{"formula": "(2×2)-O/Ru(0001) (0.25 ML, hcp hollow)", "case": "Cl atom (bonded to 3 Ru of the surface) of reacted SnCl4 (split into Cl3Sn (on O and Ru) and Cl (on Ru)), coverage 0.99 per nm²", "xc": "r2SCAN+rVV10", "remark": "other products may be lower", "shortest bond length Cl-Ru (to the surface) [Å]": 2.46, "longest bond length Cl-Ru (to the surface) [Å]": 2.51, "height above the adsorbate-free surface's top heavy atom [Å]": 0.8}